[r²SCAN+rVV10//rev-vdW-DF2] elementary step CH3C* → CH3* + C* on Ti5Si3(0001) with mixed Si/Ti termination (remark: the same calculation in rev-vdW-DF2 missed its lab check; run without spin, with rev-vdW-DF2's change with spin added; the program warned about an electronic state; the barrier may be far too high, as the top wasn't joined to the reactant; no saddle, as the path falls straight to the products): energy of the proposed path's top above the adsorbed reactant = 0.97 eV